DFT results

crystal  method  electron-phonon coupling λ
cubic perovskite BaNbO3  linear response in PBEsol  0.19